formula & system & method & remark & minimum energy thermochemically required for the reaction at 0 K [eV] \\
\hline
gas-phase dissociative electron attachment e⁻ + InMe(acac) → InMe⁻ + acac & acac: acetylacetonato & B2GP-PLYP-D3(BJ)//ωB97X-D3(BJ) & not checked against measurements & 2.37 \\
the gas-phase dissociative electron attachment e⁻ + SiMeEt → SiMe⁻ + C2H5 & - & PBE0-D3(BJ)//ωB97X-D3(BJ) & not checked against measurements & 1.96 \\
F-atom loss on electron ionization of gaseous CF$_3$OCF=CF$_2$ (products: CF$_2$OCFCF$_2$⁺ + F + 2 e⁻) & parent molecule: perfluoro(methyl vinyl ether) & ωB97M-V//ωB97X-D3(BJ) & - & 13.41 \\
the gas-phase dissociative electron attachment e⁻ + NHEt → CH2=NH + CH3⁻ & parent molecule: ethylaminyl radical & CCSD(T)//ωB97X-D3(BJ) & not checked against measurements & 0.76 \\